{"formula": "amorphous In-Ga oxide (In:Ga = 2:1)", "case": "O atom (neighbours In at 2.12 Å (which has 5 O), In at 2.20 Å (6 O), In at 2.31 Å (6 O), In at 2.33 Å (5 O)), defect-free, quenched sample 1", "xc": "r2SCAN ΔSCF", "remark": "not checked against measurements; a learned potential made the glass", "core-level O 1s binding-energy shift (relative to its element's mean in the defect-free film) [eV]": -0.16}
{"formula": "InGaZnO4 (amorphous)", "case": "O atom (neighbours Ga at 1.93 Å (which has 4 O), Zn at 2.01 Å (5 O), Zn at 2.06 Å (4 O), In at 2.23 Å (6 O); 3.59 Å from the defect) at an O vacancy (charge +2; the missing O was bonded to 1 In and 3 Zn; nearest metals Zn at 2.0 Å, In at 2.2 Å, Zn at 2.4 Å, Zn at 2.7 Å and Zn at 3.3 Å)", "xc": "LAK ΔSCF on r2SCAN geometries", "remark": "not checked against measurements; a learned potential made the glass; includes a lasting rearrangement of the glass; without the cell's charged background, about 0.2 eV higher per unit of positive charge", "core-level O 1s binding-energy shift (relative to its element's mean in the defect-free film) [eV]": 0.34}
{"formula": "Al2SiO5/GaN(0001)", "case": "O atom (bonded to 1 Si at 1.68 Å and 2 Al at 1.81 to 1.88 Å; 5.0 Å into the amorphous Al2SiO5 from the interface at the N face (000-1) of GaN) in a stack", "xc": "r2SCAN ΔSCF on HSE06 geometries", "remark": "atoms' shifts narrowly missed their lab check; one small model of the interface", "core-level O 1s binding-energy shift (relative to the mean line inside the amorphous Al2SiO5) [eV]": 0.61}
{"formula": "HfO2/SiO2/Si(001) stack with Al doping in the dielectric", "case": "O atom (bonded to 2 Si at 1.63 to 1.64 Å with an angle of 119°; 2.4 Å into the amorphous SiO2 from the SiO2/HfO2 interface nearest the channel's lower face) in a stack", "xc": "r2SCAN ΔSCF on HSE06 geometries", "remark": "atoms' shifts narrowly missed their lab check; one small model of the interface", "core-level O 1s binding-energy shift (relative to the mean line inside the amorphous SiO2 on the channel's upper face) [eV]": 0.21}